First-principles data

At the PBE+D3(BJ) level, a Se-on-I substitution (Se_I) in VInP2I2 (#187) (substitution level 1/8) shows a density of states within about 0.4 eV of the Fermi level of 0.534 states/eV per atom.
At the r2SCAN+rVV10 level, W2PtAl5 (P4/mmm) (remark: doubtful: the average over energy may be far from the value at the Fermi level itself, and can even change the other way) shows a density of states within about 0.4 eV of the Fermi level of 0.419 states/eV per atom.
At the LDA level, W3Ti3C5 (#8) shows a density of states within about 0.4 eV of the Fermi level of 0.353 states/eV per atom.
According to PW91, a Hf-on-Ta substitution (Hf_Ta) (next to 2 As and 4 P) in Ta2AsP (#44) (with 25% hafnium) (remark: doubtful) has a density of states within about 0.4 eV of the Fermi level of 0.416 states/eV per atom.
At the PW91 level, a two-dimensional crystal of SnHfS2Te2 shows a density of states within about 0.4 eV of the Fermi level of 0.234 states/eV per atom.
According to PBE, Si substituting for As (site 2 of 3) in InAl5As6 (P-3m1) (1 in 18) has a density of states within about 0.4 eV of the Fermi level of 0.328 states/eV per atom.
At the PBE level, a Sb-on-Ge substitution (Sb_Ge) in GeSi3 (#148) (substitution level 1/8) shows a density of states within about 0.4 eV of the Fermi level of 0.193 states/eV per atom.
According to LDA, IrRu2TiO8 (#35) has a density of states within about 0.4 eV of the Fermi level of 0.546 states/eV per atom.
According to PBE, Al3Mg (#65) (remark: doubtful) has a density of states within about 0.4 eV of the Fermi level of 0.354 states/eV per atom.
At the PBE level, a P-on-N substitution (P_N) (site 2 of 4) in WNb4CN4 (#156) (substitution level 1/16) shows a density of states within about 0.4 eV of the Fermi level of 0.234 states/eV per atom.
According to r2SCAN, Sb substituting for Te (site 3 of 3) in Ti4S2Se3Te3 (P3m1) (1 in 9) has a density of states within about 0.4 eV of the Fermi level of 0.550 states/eV per atom.
According to LDA, a neutral La vacancy in rock-salt LaSb (Fm-3m) (32-atom cell) has a density of states within about 0.4 eV of the Fermi level of 0.357 states/eV per atom.